Calculated properties

| Compound | System | Method | Remark | Fermi level above the amorphous In2O3 VBM at which charge states +1 and 0 have equal formation energy [eV] | Fermi level above the amorphous In2O3 VBM at which charge states 0 and -2 have equal formation energy [eV] |
|---|---|---|---|---|---|
| interstitial O near the interface of amorphous HfO2 on amorphous In2O3 | 2.4 Å into the amorphous HfO2 from interface 1, bonded to 1 Hf + 2 O at charge +2, bonded to 2 Hf + 2 In at charge -2 | r²SCAN | one site in one model; the glass itself may hold the carrier; the defect moves or rebonds away from this site; the same calculation in HSE06 missed its lab check | 0.15 | 0.69 |